Simulation summary

r²SCAN with HSE06 band edges predicts that a C substitutional on Zr (C_Zr) in ordered Hf0.5Zr0.5O2 (P21) (atomically ordered alloy, growth limit most favourable to defect formation, carbon and zirconium chemical potentials of -1.89 and -9.04 eV, respectively, measured from the elements) (remark: an unsure finite-size correction; not checked against measurements) has a formation energy at the VBM for charge state -4 of 20.24 eV. r²SCAN with HSE06 band edges predicts that a Co substitutional on Y (Co_Y) in YAl3N4 (Cm) (atomically ordered alloy, growth limit most favourable to defect formation, cobalt and yttrium chemical potentials of 0 and -2.89 eV, respectively, measured from the elements) (remark: the host itself is unstable; the chemical potentials are unsure; not checked against measurements) has a formation energy at the VBM for charge state +2 of -1.72 eV, a formation energy at the VBM for charge state +1 of -1.16 eV, a formation energy at the VBM for charge state 0 of -0.11 eV, a formation energy at the VBM for charge state -1 of 2.22 eV, a formation energy at the VBM for charge state -2 of 6.65 eV and a formation energy ΔE_f with the Fermi level at the center of the bandgap of -0.11 eV. r²SCAN with HSE06 band edges + a polaron self-interaction correction predicts that an Ag substitutional on Al (Ag_Al) in ordered In0.25Al0.75P (P-43m) (atomically ordered alloy, growth limit most favourable to defect formation, silver and aluminum chemical potentials of 0 and -1.42 eV, respectively, measured from the elements) (remark: not checked against measurements) has a formation energy at the VBM for charge state -1 of 2.90 eV and a formation energy ΔE_f with the Fermi level at the center of the bandgap of 1.70 eV. r²SCAN with HSE06 band edges gives a Ru substitutional on La (Ru_La) in hexagonal La2O3 (P-3m1) (for atomic reservoirs at Δμ(Ru) = 0 eV and Δμ(La) = 0 eV, zero being the pure element) (remark: not checked against measurements) a formation energy at the VBM for charge state -2 of 14.81 eV, a formation energy at the VBM for charge state -3 of 18.92 eV and a formation energy ΔE_f with the Fermi level at the center of the bandgap of 7.93 eV.